Calculated properties

We ran r2SCAN's bands fitted to HSE06's (with spin-orbit coupling) on K2Pd3Se4 (Fddd, no. 70) and found that its SOC-included HSE06 gap of the input bands is 1.45 eV. When CaLa2PtO6 (P21/c) is calculated with DFT (r2SCAN), the a-axis lattice thermal conductivity at 300 K (r2SCAN, phonon BTE) is 3.51 W/m-K, the κ_lat,b (300 K, BTE, r2SCAN) is 3.26 W/m-K, the r2SCAN BTE lattice thermal conductivity along c at 300 K is 3.39 W/m-K, the phonon mean free path at which the normalized cumulative κL reaches 0.5 (BTE with r2SCAN, T = 300 K) is 33.3 nm, the Tr(κL)/3 of the isotopically pure material at 300 K (BTE, r2SCAN functional) is 3.39 W/m-K and the Γ_4ph/Γ_total of heat-carrying phonons at 300 K (r2SCAN, BTE) is 9.6 %. When Ta6IrAu (Pm-3, no. 200) is calculated with DFT (r2SCAN), the total magnetic moment per atom is 0.0 Bohr magnetons per atom. We ran r2SCAN+rVV10 on Mg2CdTe3 (I-4m2, no. 119) and found that its shear elastic modulus is 13 GPa and its Young's modulus of elasticity is 36 GPa.